Simulation summary

crystal & symmetry & system & functional & remark & result \\
\hline
Ir1 Si8 Ti4 W3 & Pm & +2% uniaxial strain along [010] & PBEsol & - & electronic density of states near the Fermi level (within about 0.4 eV) 0.605 states/eV per atom; E_strain 2.599 meV/atom; applied uniaxial stress (σ > 0 for tension) 3.286 GPa \\
Ge4SSe7 & P3m1 & - & rev-vdW-DF2 & - & electronic density of states near the Fermi level (within about 0.4 eV) 0.308 states/eV per atom \\
Nb1 S8 W3 & P-6m2 & -1.5% biaxial strain in the (0001) plane & PBE+D3(BJ) & doubtful & electronic density of states near the Fermi level (within about 0.4 eV) 0.189 states/eV per atom \\
NbMoW2S4Se4 & P-6m2 & - & PBE & - & electronic density of states near the Fermi level (within about 0.4 eV) 0.230 states/eV per atom \\
manganese bismuth & P63/mmc & no spin & PBEsol & - & electronic density of states near the Fermi level (within about 0.4 eV) 1.255 states/eV per atom \\
Cd8STe7 & Pmmm & - & optB88-vdW & doubtful & electronic density of states near the Fermi level (within about 0.4 eV) 0.330 states/eV per atom \\
Mn1 Os1 V1 Zr1 & F-43m & - & PW91 & - & electronic density of states near the Fermi level (within about 0.4 eV) 0.493 states/eV per atom \\
Ti1 Zr2 & P63/mmc & - & r2SCAN & - & electronic density of states near the Fermi level (within about 0.4 eV) 1.269 states/eV per atom; spin polarization near EF -8.92 %; largest on-site spin moment 1.201 Bohr magnetons \\